Calculated properties

According to r2SCAN, a Lu dopant on an Y site (Lu<sub>Y</sub>) in Mg<sub>2</sub>Y (I4<sub>1</sub>/amd) (1/8 substitution) has a density of states within about 0.4 eV of the Fermi level of 0.829 states/eV per atom.
According to PBEsol, an Al dopant on a Pt site (Al<sub>Pt</sub>) (next to 3 Pt and 3 Te) in mitrofanovite Pt<sub>3</sub>Te<sub>4</sub> (1/12 substitution) has a substitution energy of 0.3 eV.
According to r2SCAN, an As dopant on an O site (As<sub>O</sub>) (next to 1 Sn) in Ruddlesden-Popper barium orthostannate (I4/mmm) (1/20 substitution) has a substitution energy of 6.2 eV.
According to PET-OMat-S (machine-learned potential), a Si dopant on a Ge site (Si<sub>Ge</sub>) in Ga<sub>3</sub>Ge<sub>2</sub>NiSc<sub>3</sub> (P31m) (1/6 substitution) has a substitution energy of 0.0 eV.